DFT results

| formula | case | functional | remark | binding energy (positive if bound) relative to 2 separate atoms of interstitial F 7.2 Å into the bixbyite In2O3 (Fermi level at the VBM of bixbyite In2O3) [eV] | binding energy (positive if bound) relative to 2 separate atoms of interstitial F 7.2 Å into the bixbyite In2O3 (Fermi level at mid-gap of bixbyite In2O3) [eV] | binding energy (positive if bound) relative to 2 separate atoms of interstitial F 7.2 Å into the bixbyite In2O3 (Fermi level at the CBM of bixbyite In2O3) [eV] |
|---|---|---|---|---|---|---|
| complex of one oxygen vacancy and 2 additional fluorine atoms near the boundary between an amorphous Al₂O₃ film and bixbyite-phase In₂O₃(001) | 7.3 Å into the bixbyite In2O3 from interface 1 | HSE06 | one site in one model; not checked against measurements | -1.67 | 3.53 | 4.07 |